DFT results

Compound; Symmetry; Theory; Interband ε2 averaged over 800–2500 nm
La2Ir4ZnGe3; P-4m2, no. 115; r²SCAN; 27
Mg2HfRh4Ga; P4/mmm, no. 123; r²SCAN; 27
Ca2Pd6Ge; C2/m, no. 12; r²SCAN; 44
BaMgZnAl2; Imm2, no. 44; r²SCAN; 22
ScAsSe; I4/mmm, no. 139; r²SCAN; 8.8
Pd3CuAu12; P4/mmm, no. 123; r²SCAN; 14
ScZrPd4Ga2; P-6m2, no. 187; r²SCAN; 26
LaIrZnGe2; I-4m2; r²SCAN; 32
AuGa2Se4; P-42m, no. 111; r²SCAN+rVV10; 3.0
LaCu4; I-4m2; r²SCAN; 55
La2Ga3; Cmcm, no. 63; r²SCAN; 28
ZrMnFeP2; I-4m2, no. 119; r²SCAN; 31
Chevrel-phase BiMo6Se8; -; r²SCAN; 16
Ta4Au2CN; P-3m1, no. 164; r²SCAN; 27
BaAg2InTe4; I-42m, no. 121; r²SCAN+rVV10; 2.6
VPt7; I4/mmm, no. 139; r²SCAN; 82
PtBe12; I4/mmm, no. 139; r²SCAN; 23
Pd4CuAl; C2/m, no. 12; r²SCAN; 27
Nb6P2N; C2/m; r²SCAN; 45
WNi6Sb; Pmm2, no. 25; r²SCAN; 40
Sc6PdSi2; P-62m; r²SCAN; 33
Pd8PtAl2; C2/m, no. 12; r²SCAN; 57
Sc6SiP2S3; C2/m, no. 12; r²SCAN; 4.7
Mn2AlSi; Pmmm; r²SCAN; 31
Cu4Sn2S5; R-3m; r²SCAN; 13
CaHfZrIr2; I-4m2, no. 119; r²SCAN; 20
W4Mo5; I4/mmm, no. 139; r²SCAN; 21
Ag2Au3In2; C2/m, no. 12; r²SCAN; 51
La6As5Se; C2/m; r²SCAN+rVV10; 0.60
HfNbMoZn; P4mm; r²SCAN; 36
iron tetraboride; P6_3/mmc, no. 194; r²SCAN; 18
Ti4AlPN2; P-6m2, no. 187; r²SCAN; 38